DFT results

BaPd4B (Pnma) was studied in r²SCAN, where its formation energy equals -0.52 eV/atom.
PdSb2O6 (P-31m) was studied in r²SCAN, where its elastic constant (C11) equals 304 GPa, its elastic constant (C12) equals 149 GPa, its elastic constant (C13) equals 80.3 GPa, its elastic constant (C33) equals 150 GPa, its elastic constant (C44) equals 54.5 GPa and its elastic constant (C15) equals 6.9 GPa.
Within r²SCAN, TiIr2 (Cmmm) is found to have an interband ε2 (3 eV) of 32 and an interband ε2 (5 eV) of 11.
SrAgZn (Pnma) was studied in r²SCAN, where its interband ε2 (3 eV) equals 4.8 and its interband ε2 (5 eV) equals 3.1.
RhPd2Sn2 (Cmc2_1) was studied in r²SCAN, where its reflectance (450 nm) equals 48 %, its reflectance (550 nm) equals 52 %, its reflectance (633 nm) equals 54 % and its reflectance (650 nm) equals 54 %.
Ag2SnBi (P4/mmm) was studied in r²SCAN, where its states at the Fermi level equals 0.38 per eV per atom.
Cr2MnFeN (P4/mmm) was studied in r²SCAN, where its interband ε2 (3 eV) equals 15 and its interband ε2 (5 eV) equals 10.
Within r2SCAN+U, CsRb2MoF6 (P2_1/c) is found to have an electrons per atom (filled shells, F 2p) of 5.7 and a band centre from the valence band top (filled shells, F 2p) of -3.98 eV.
Within r²SCAN, Zr2AuGa (P4/mmm) is found to have a formation energy of -0.54 eV/atom.
C12H24Ca2N6NiO24 (P-1) was studied in r2SCAN+U+rVV10, where its magnetisation equals 0.036 T.
Within r2SCAN+rVV10, RbNaSiS3 (P-1) is found to have a mean Bader basin volume (Rb) of 27.8 Å³, a mean Bader basin volume (Na) of 10.1 Å³, a mean Bader basin volume (Si) of 5.9 Å³ and a mean Bader basin volume (S) of 36.5 Å³.
MnAu6Zn12 (R-3) was studied in r²SCAN, where its formation energy equals -0.18 eV/atom.
Within r2SCAN+U, ZnFe(PO4)2 (P2_1/m) is found to have a magnetic moment of 0.33 μB/atom.
Within r²SCAN, WIr (P4/mmm) is found to have a nearest neighbours (Ir–Ir) of 2.76 Å and a nearest neighbours (W–W) of 2.76 Å.
Nd2GeB2O8 (Pbcn) was studied in r²SCAN, where its formation energy equals -2.97 eV/atom.
AgBiIn4Se8 (R3m) was studied in r2SCAN+rVV10, where its interband ε2 (3 eV) equals 7.5 and its interband ε2 (5 eV) equals 9.6.
Within r²SCAN, Ag2Au3In (Cmmm) is found to have a resistivity times mean free path along worst axis of 10.6 ×10⁻¹⁶ Ω m².
Within r²SCAN, Au6InGa (P4/mmm) is found to have a resistivity times mean free path along worst axis of 10.0 ×10⁻¹⁶ Ω m².
Within r²SCAN, Au8In2Al3 (Cmmm) is found to have a permittivity at 633 nm (ε1) of -24 and a permittivity at 633 nm (ε2) of 17.
Within r²SCAN, OsGe2 (C2/m) is found to have a bulk over shear modulus of 1.51, a longitudinal sound speed of 5.36 km/s, a transverse sound speed of 3.18 km/s, a mean sound speed of 3.52 km/s, a Debye temperature of 419 K and a minimum lattice thermal conductivity of 1.0 W/(m K).
Within r²SCAN, K3LiCr2O8 (P-3m1) is found to have an electron density of states mass of 18 m_e, an effective density of conduction states at 300 K of 1.9e+21 per cm³, a distance to the next conduction band of 0.00 eV, a hole mass of 4.4 m_e, a hole density of states mass of 12 m_e and an effective density of valence states at 300 K of 1.1e+21 per cm³.
Within r²SCAN, KAuSn3 (I4mm) is found to have a wavelength (dip in reflectance) of 600 nm and a reflectance (dip in reflectance) of 47 %.
Na3LiRuO5 (P-1) was studied in r²SCAN, where its hole mass (at 11° from [1−1−1]) equals 13 m_e and its hole mass (at 14° from [101]) equals 49 m_e.
Within r²SCAN, MnCu3Au12 (P4/mmm) is found to have a volume of 16.4 Å³/atom.